According to hybrid DFT (HSE06), an N vacancy near the pseudomorphic Al₀.₅Ga₀.₅N/GaN(0001) interface (0.9 Å into the GaN from interface 2, the N face, (000-1), of GaN against Al0.5Ga0.5N, at a site bonded to 1 Al + 3 Ga, Fermi level at the VBM of GaN, against N2 molecules) (remark: one site in one model; not checked against measurements) has a formation energy of the +3 charge state of 0.34 eV, a formation energy of the +2 charge state of 0.98 eV, a formation energy of the +1 charge state of 1.43 eV, a formation energy of the 0 charge state of 4.62 eV and a formation energy of the -1 charge state of 7.98 eV. At the hybrid DFT (HSE06) level, interstitial Cl in amorphous In-Ga oxide (In:Ga = 2:1) (remark: a learned potential made the glass; not checked against measurements; a lower hop is often missed; one hop doesn't show how mobile it is; the sites that gave a value needn't be typical) shows a standard deviation over sites of the lowest single-hop barrier for Cl migration, charge -1 of 0.35 eV. According to RPBE//rev-vdW-DF2, IrCl3 adsorbed on Si-terminated IrSi(011) (axes b < a < c) precovered with 7.6 CH3 per nm² (A = 1.57 nm²) (remark: the same calculation in rev-vdW-DF2 missed its lab check on clean surfaces; the layer rearranges into a higher form than its reference, and a lower one may exist; it may split as it lands) has an adsorption energy E_ads (negative = bound) of 0.10 eV. According to transition-state theory on r²SCAN+rVV10, Fe adatom on adsorbate-free, siloxane-terminated α-quartz SiO₂(0001), single-adatom limit (remark: this method missed its lab check on barriers; a lower route may have been missed; the prefactor is assumed, and may be tenfold off) has a k_hop,2 per path, second-easiest direction (T = 25 °C) of 2.2e+10 s⁻¹, a k_hop,2 per path, second-easiest direction (T = 100 °C) of 8.6e+10 s⁻¹ and a k_hop,2 per path, second-easiest direction (T = 250 °C) of 4.4e+11 s⁻¹. According to r²SCAN on HSE06 geometries, C on the N site adjacent to O on the N site (C_N–O_N) in h-boron nitride in P6₃/mmc, #194 (at the measured lattice, charge +1, spin 1/2, about Cs symmetry, nucleus: B with 1 N at 1.40 Å, 1 C at 1.49 Å and 1 O at 1.49 Å, 1.49 Å from the atom with the most spin) (remark: in a test radical the isotropic part was over 25% off the all-electron value) has an isotropic hyperfine parameter a for ¹¹B of -21.8 MHz and an axial part b of the boron-11 hyperfine tensor (where A∥ = a + 2b) of -2.75 MHz. At the DFT (r2SCAN) level, an O atom (bonded to 1 In and 3 Zn; 3.14 Å from the defect) at an O vacancy (charge 0; the missing O was bonded to 1 In and 3 Zn; nearest metals In at 1.8 Å, Zn at 1.9 Å, Zn at 2.1 Å, Zn at 2.7 Å and Zn at 3.7 Å) in amorphous mixed oxide of indium, gallium and zinc in the atomic proportions 5:1:6 (remark: such values missed their lab check; a learned potential made the glass) shows a ¹⁷O quadrupole coupling C_Q (eQV_zz/h) of 1.86 MHz and a quadrupolar asymmetry of 0.89. According to transition-state theory on HSE06-D3(BJ)//r²SCAN+rVV10, the reaction C3H8(g) → CH(CH3)2* + H* (dissociative adsorption; CH(CH3)2 goes to the In atom and H to the N atom) at two top atoms that face each other across a trough (bare In and bare N) on unpassivated clean InN(101̄0) surface (surface supercell of 1.61 nm²) (remark: r2SCAN+rVV10 missed its lab check on barriers) has a log₁₀ of the rate of crossing the barrier from the gas, per free site, in s⁻¹, at p = 1 Torr and T = 400 °C of -0.3, a log₁₀ of the rate of crossing the barrier from the gas, per free site, in s⁻¹, at p = 1 Torr and T = 550 °C of 0.1, a log₁₀ of the rate of crossing the barrier from the gas, per free site, in s⁻¹, at p = 1 Torr and T = 700 °C of 0.4, a log10 of the rate constant in s⁻¹ from the adsorbed state at 400 °C of 6.8, a log10 of the rate constant in s⁻¹ from the adsorbed state at 550 °C of 7.8 and a log10 of the rate constant in s⁻¹ from the adsorbed state at 700 °C of 8.4. According to RPBE, cubic ruthenium (Ru) in Fm3̄m, #225 (relaxed [111] tensile loading at a fixed hydrostatic pressure of 4 GPa, with the pressurized crystal as the stress and strain reference) has a Cauchy stress at 1% tensile strain of 5.55 GPa and a Cauchy stress at 2.5% tensile strain of 13.3 GPa. According to HISS, Cr on the Al site (Cr_Al) in 2H-aluminum nitride (net magnetization 3 μB (q = 0), 4 μB (q = -1)) (remark: such values missed their lab check) has a structural relaxation energy of the q = 0 state from the atomic positions of the q = -1 state of 0.91 eV, a Huang–Rhys factor for lattice relaxation after the charge-state change -1 → 0, evaluated in charge state 0 of 11, an energy of the effective phonon mode at charge 0, 1D configuration coordinate for the 0/-1 transition of 75 meV, a structural relaxation energy of the q = -1 state from the atomic positions of the q = 0 state of 0.91 eV, a Huang–Rhys factor for lattice relaxation after the charge-state change 0 → -1, evaluated in charge state -1 of 12 and an energy of the effective phonon mode at charge -1, 1D configuration coordinate for the 0/-1 transition of 70 meV. At the DFT (r2SCAN) level, Li interstitial in a-HfSiO₄ (EF at midgap) (remark: not checked against measurements; a learned potential made the glass) shows a most stable charge state of 1 e. At the DFT (r2SCAN) level, an O atom (of a hydroxyl; neighbours Zn at 1.99 Å (which has 4 O), Zn at 1.99 Å (4 O), Zn at 1.99 Å (4 O); H at 1.033 Å; 1.03 Å from the defect) at interstitial H (charge +1; as a hydroxyl; nearest metals Zn at 2.4 Å, Zn at 2.4 Å, Zn at 2.5 Å, Zn at 2.5 Å and In at 3.0 Å) in amorphous In-Zn oxide (In:Zn = 1:3) (remark: not checked against measurements; a learned potential made the glass; includes a lasting rearrangement of the glass; without the cell's charged background, about 0.2 eV higher per unit of positive charge; with the core hole its sign may differ) shows an initial-state O 1s core-level binding energy shift relative to the O average in the defect-free film of 0.34 eV and a ΔEB(O 1s, initial state) with respect to the same site in the defect-free cell of 0.53 eV. According to DD-RSH-CAM, Er on Mg's site in MgZnSe2 in P-4m2 (an ordered alloy) (remark: a charge may not be stable; the carriers may be the host's own; a further charge may be stable; this method missed its lab check) has a maximum stable charge state, q_max of 1 e. At the DD-r²SCAN level, La on the Hf site adjacent to Y on the Hf site (La_Hf–Y_Hf) in tetragonal hafnium silicate (HfSiO₄) in I4₁/amd, #141 (global-minimum configuration found for each charge state) (remark: the supercell may bias an open shell's anisotropy; not checked against measurements) shows a lowest diagonal component of the elastic dipole tensor in its principal axes, for charge state -1 and a Fermi level at the valence band edge (positive if it swells the crystal) of 37.8 eV, an intermediate principal component of the defect elastic dipole in charge state -1, Fermi energy at the valence-band maximum, positive for a defect that expands the host of 40.9 eV and a largest principal value of the elastic dipole tensor in charge state -1 with the Fermi level at the VBM (positive for lattice expansion) of 46.8 eV. According to r²SCAN+rVV10, the band of the Si-H stretch of SiH bonded to two Cl and N (one mode per cell) at the reacting site after the step N-H* + SiHCl3 → N-SiHCl2* + HCl on (0001) surface of β-Si₃N₄ bearing 6.0 NH₂ and 6.0 NH per square nanometer (simulation cell of 1.5 nm²) (remark: the product may have lower forms) has a mean internuclear distance r of the bonds taking part in the stretch of 1.471 Å and a k∥ (Cartesian, interatomic, along the bond) of 17.5 eV/Å². According to r²SCAN+rVV10, the band of the antisymmetric N-C stretch of CH3 bonded to N (mixed with the rock of CH3 bonded to N; the higher in wavenumber of 2 such; one mode per cell) at the reacting site after the step SiMe3* → SiMe2* + Me* (earlier: SiMe3(NMe2) dissociates at its bond to NMe2) on Al(111) (clean) (simulation cell of 1.1 nm²) (remark: the product may have lower forms) has a mean internuclear distance r of the bonds taking part in the stretch of 1.478 Å, a k∥ (Cartesian, interatomic, along the bond) of 17.0 eV/Å² and a weight of the assigned motion in the band of 48 %. At the HSE06 + transition-state theory with a kT/h prefactor level, a Si dangling bond (backed by three Si, a model of the Pb1 centre) near the interface of SiO₂ on (001) silicon (0.6 Å into the Si from interface 2, total charge 0, reaction: Si-H + H2S → Si-SH + H2) (remark: one path at one site in one model; not checked against measurements) shows a common logarithm of the zero-point-corrected back-reaction rate in s⁻¹ at 125 °C of -10.7 and a common logarithm of the zero-point-corrected back-reaction rate in s⁻¹ at 400 °C of -0.8.